Computed values

otherwise Cl-passivated Ge(001)-2×1 surface, reaction SbH3(g) → SbH2* + H* (dissociative adsorption) at the two atoms of one dimer (bare Ge and bare Ge), surface supercell of 2.56 nm² by transition-state theory on rev-vdW-DF2//r2SCAN+rVV10 (remark: r2SCAN+rVV10 missed its lab check on barriers) -> log₁₀ of the rate of crossing the barrier from the gas, per free site, in s⁻¹, at p = 1 Torr and T = 300 °C 4.4, log₁₀ of the rate of crossing the barrier from the gas, per free site, in s⁻¹, at p = 1 Torr and T = 400 °C 4.1, log₁₀ of the rate of crossing the barrier from the gas, per free site, in s⁻¹, at p = 1 Torr and T = 500 °C 3.8, common logarithm of the rate constant in s⁻¹ for the adsorbed reactant to cross the barrier at 300 °C 6.6, common logarithm of the rate constant in s⁻¹ for the adsorbed reactant to cross the barrier at 400 °C 7.5, common logarithm of the rate constant in s⁻¹ for the adsorbed reactant to cross the barrier at 500 °C 8.2